| Formula | Space group | Case | Theory | Remark | Result |
|---|---|---|---|---|---|
| Al2O3 on the As-terminated In0.5Ga0.5As(001) surface | - | As atom (bonded to 1 Ga at 2.42 Å, 1 Al at 2.47 Å and 1 In at 2.66 Å; 5.5 Å from the defect's centre; 1.0 Å into the In0.5Ga0.5As from the interface) at a regular As-As bond with added 2 H (charge 0; 1.2 Å into the In0.5Ga0.5As from the interface) in a stack | HSE06 ΔSCF | atoms' shifts narrowly missed their lab check; one small model of the interface; the alloy is an ordered stand-in; atoms move off their sites | core-level As 3d binding-energy shift (relative to the mean line inside the In0.5Ga0.5As without the defect) -0.36 eV |
| θ-Al2O3 | C2/m | H at an interstitial site neighboring Hf replacing Al, charge -1, spin 1/2, on the Al site with 6 O at a mean 1.93 Å, about Cs symmetry, nucleus: O with 2 Al at 1.75 Å and 1 Hf at 2.16 Å, 2.16 Å from the atom with the most spin | DFT-HSE06 | - | principal ¹⁷O hyperfine value (smallest in size) -21.1 MHz; principal ¹⁷O hyperfine value (middle in size) -21.2 MHz; principal ¹⁷O hyperfine value (largest in size) -28.6 MHz; core-polarization part of the isotropic ¹⁷O hyperfine coupling 1.19 MHz |